Calculated properties

## Li4CoF6 [Cmcm]
r²SCAN+U results
NV (300 K): 1.4e+21 cm⁻³
energy separation to the next valence band of the same spin: 0.00 eV
ΔE to VB top of opposite spin: 1.02 eV

## LaBi2O4Br [P4/mmm]
r2SCAN results
energy above the ground-state hull: 0.0 meV per atom
cohesive energy of the solid: 4.77 eV/atom
ρ: 7.83 g/cm^3
DFT+SOC formation energy: -2.012 eV/atom

## Eu6NpO12 [R-3]
r2SCAN results
Eu magnetic moment: 5.95 μB
Np magnetic moment: 1.05 μB

## Li2PdPb2 [Fddd]
r2SCAN results
calculated VBM–CBM gap: 0.00 eV